Task: estimate the AM05 result for a substitutional Fe impurity at the Si site (next to 2 Si and 6 Zr) in orthorhombic ZrSi₂ (space group Cmcm) (1 in 36).
Answer: D(E) averaged from about 0.4 eV below to about 0.4 eV above E_F 0.271 states/eV per atom, spin polarization near E_F -7.21 %, net spin magnetization integrated over the cell 3.109 Bohr magnetons and maximum spin magnetic moment on a single atom 2.464 Bohr magnetons

Task: estimate the hybrid DFT (HSE06) result for a substitutional Bi impurity at the Sn site in rhombohedral Sr₄SnO₆ (space group R3̄c) (1 in 4).
Answer: substitution energy E_sub 3.29 eV